Crystal & Symmetry & Case & Functional & Result \\
\hline
SrTiO₃ & R3m, no. 160 & - & DFT (LDA) & softest optical mode frequency at q = 0 (negative if unstable) 50.40 cm^-1 \\
Cs₂PdI₆ & Fm-3m, no. 225 & - & DFT-PBE & softest optical mode frequency at q = 0 (negative if unstable) 20.41 cm^-1 \\
tetragonal TlSe & I4/mcm, no. 140 & - & DFT-PBEsol & softest optical mode frequency at q = 0 (negative if unstable) 16.11 cm^-1 \\
ScSbTe3 & P3m1 & - & PET-OMAD-S+D3(BJ) (machine-learned potential) & softest optical mode frequency at q = 0 (negative if unstable) 17.76 cm^-1 \\
TaAlB₄ & Pmmm, no. 47 & - & DFT-PBE & softest optical mode frequency at q = 0 (negative if unstable) 161.8 cm^-1 \\
Al2PAs & P3m1 & +1% uniaxial strain along [0001] & DFT (LDA) & softest optical mode frequency at q = 0 (negative if unstable) 50.63 cm^-1; orientationally averaged electronic relative permittivity εr,∞ 8.889 \\
RbCdSb & P4/nmm & - & DFT (LDA) & softest optical mode frequency at q = 0 (negative if unstable) 36.55 cm^-1 \\
In₂PAs & P-4m2, no. 115 & (001) in-plane biaxial strain of +3%, no out-of-plane cell relaxation & PET-OMAD-S (machine-learned potential) & softest optical mode frequency at q = 0 (negative if unstable) 61.70 cm^-1 \\